Simulation summary

At the DD-r2SCAN level, Si on N's site in wurtzite GaN [P63mc] (net spin 0 μB at charge +5 and 1 μB at charge +4) (remark: it has rearranged away from the named sites; one charge is never the lowest (negative U); the same atoms are lower as another defect; an unsure charge correction) shows an offset ΔQ of the potential energy curve minima for charge states +5 and +4 of 5.97 amu^½ Å and a max. atomic displacement, +5/+4 of 0.57 Å.